Computed values

| formula | symmetry | method | result |
|---|---|---|---|
| CoRhGa₂ | Fm3̄m | r2SCAN | imaginary part of the interband dielectric function at 0.5 eV 16; imaginary part of the interband dielectric function at 0.75 eV 11; imaginary part of the interband dielectric function at 1 eV 16; imaginary part of the interband dielectric function at 1.25 eV 20; imaginary part of the interband dielectric function at 1.5 eV 24; imaginary part of the interband dielectric function at 2 eV 18 |
| SrMgCuSn2 | I-4m2 | r2SCAN | imaginary part of the interband dielectric function at 3 eV 11; imaginary part of the interband dielectric function at 5 eV 6.1 |